r2SCAN run on CsKS(110) surface (space group F-43m, No. 216), d_slab = 8.2 Å finished: ionization potential (IP) = 3.3 eV
LDA run on YAlO3 (yttrium orthoaluminate) (space group R-3c, No. 167) finished: calculated E_gap = 5.0 eV
EAM (force field) run on Fe2CoPd (space group P4/mmm, No. 123) finished: lowest ω_opt(Γ) (< 0 if imaginary) = 127.2 cm^-1
PBE run on Al4Hf2C5 (space group C2/m, No. 12), Ta at the Hf position, 1/6 substitution finished: D(E) averaged from about 0.4 eV below to about 0.4 eV above EF = 0.144 states/eV per atom